DFT results

MoO₃ (space group Ima2); derived from perturbation theory for the dielectric response (r²SCAN); greatest of the three principal refractive indices: 2.65; largest principal Born effective charge of Mo: 10.37 e
CsPbPS₄ (space group Pnma); derived from perturbation theory for the dielectric response (r²SCAN); greatest of the three principal refractive indices: 2.36; mean Born effective charge Z* of lead: 3.31 e
Bi₂SnTe₄ (space group R3̄m); derived from perturbation theory for the dielectric response (r²SCAN); greatest of the three principal refractive indices: 5.73; mean Born effective charge Z* of bismuth: 6.74 e
NiSi3P4 (space group I-42m); derived from perturbation theory for the dielectric response (r²SCAN); greatest of the three principal refractive indices: 4.07; mean Born effective charge Z* of nickel: -3.13 e
Ra₂ZrSe₄ (space group Pnma); derived from perturbation theory for the dielectric response (r²SCAN); greatest of the three principal refractive indices: 2.35; largest principal Born effective charge of Zr: 3.00 e
Pb₄HgTe₅ (space group P3m1); derived from perturbation theory for the dielectric response (r²SCAN); greatest of the three principal refractive indices: 4.38; mean Born effective charge Z* of lead: 4.45 e
Ta₃O₇F (space group P2/c); derived from perturbation theory for the dielectric response (r²SCAN); greatest of the three principal refractive indices: 2.48; largest principal Born effective charge of Ta: 9.75 e
Bi₂GeSe₄ (space group R3̄m); derived from perturbation theory for the dielectric response (r²SCAN); greatest of the three principal refractive indices: 4.67; mean Born effective charge Z* of germanium: 5.14 e
PdP₄S₃ (space group I4̄3m); derived from perturbation theory for the dielectric response (r²SCAN); greatest of the three principal refractive indices: 2.26; mean Born effective charge Z* of palladium: -2.26 e
In₂S₃ (space group Fddd); derived from perturbation theory for the dielectric response (r²SCAN); greatest of the three principal refractive indices: 2.71; mean Born effective charge Z* of indium: 3.66 e
demicheleite-(Cl) (BiSCl); derived from perturbation theory for the dielectric response (r²SCAN); greatest of the three principal refractive indices: 2.82; mean Born effective charge Z* of bismuth: 4.13 e
NbOCl₂ (space group C2); derived from perturbation theory for the dielectric response (r²SCAN); greatest of the three principal refractive indices: 2.46; largest principal Born effective charge of Nb: 8.23 e